Computed values

When the (010) surface of Ti4NbOs (C2/m) is calculated with r2SCAN, the surface energy is 2.2 J/m2. When the (100) surface of NdNb3O9 (Pna21) is calculated with r2SCAN, the surface energy is 1.2 J/m2. When the (331) surface of Ni2ZnGe (Fm-3m) (no spin) is calculated with r2SCAN, the surface energy is 1.3 J/m2. We ran r2SCAN on a (110) slab of monoclinic BaBiO$_{3}$ (C2/m) and found that its surface energy is 0.7 J/m2. When a (001) slab of Pt$_{3}$Pb$_{3}$Bi$_{4}$ (P4/m) is calculated with r2SCAN, the surface energy is 0.5 J/m2. We ran r2SCAN on a (010) slab of Zn$_{3}$Ti$_{2}$GeN$_{6}$ (Cm) and found that its surface energy is 1.8 J/m2. When a (100) slab of LiNiSn (Pmmn) (no spin) is calculated with r2SCAN, the surface energy is 0.7 J/m2. When the (110) surface of B2 ScRu (Pm-3m) is calculated with r2SCAN, the surface energy is 2.0 J/m2.